Simulation summary

crystal, space group, functional, result
ordered HgS0.4Se0.4Te0.2, R3m, PBEsol, crystallographic density Dx 7.839 g cm⁻³; avg. NN distance rNN 2.619 Å; lattice parameter a 4.322 Å; c lattice constant 53.13 Å; mean distance between the mercury site and the 4 closest atoms 2.653 Å
ordered SnCdSe1.5Te0.5, Pmmm, PET-OMat-S (machine-learned potential), V/N 27 Å³ per atom